DFT results

| formula | space group | case | method | remark | result |
|---|---|---|---|---|---|
| interstitial Mo atom in low-density a-SiO₂ | - | q = +2 e, Fermi level in mid-gap, arithmetic mean over the global-minimum sites of the cells | DFT (r2SCAN) | not checked against measurements; the glass is a bond-switching model | solution energy relative to bulk Mo 5.23 eV; solution energy relative to an isolated Mo atom -0.38 eV |
| hexagonal TaN | P-62m | bromine trapped by the tantalum vacancy, most favorable of the nonequivalent Ta sites, Br surrounded by 6 N and 1 Ta, counting the cost of creating the vacancy, chemical potentials of Br from gaseous Br₂ and of Ta from its elemental phase | PBEsol on rescaled r²SCAN geometries | not checked against measurements | solution energy without ZPE correction 6.65 eV; dissolution energy with r2SCAN zero-point correction 6.67 eV |
| hexagonal HfB₂ | P6/mmm | boron-site cobalt, chemical potentials bounded by the elemental phases or spontaneous vacancy formation, competing compounds not considered | RPBE on r²SCAN geometries | not checked against measurements; may not be converged with the cell's size | solution energy of Co under Hf-rich conditions, relative to bulk Co 1.16 eV; solution energy of Co under B-rich conditions, relative to bulk Co 2.62 eV |
| hexagonal TiB₂ | P6/mmm | chlorine trapped by the boron vacancy, relative to the vacancy-free host, Cl adjacent to 3 B and 6 Ti, HCl as Cl source and H₂ as by-product, pure B as reservoir for the removed B | DFT (r2SCAN) | not checked against measurements | solution energy without ZPE correction 9.83 eV; ZPE-corrected solution energy 9.84 eV |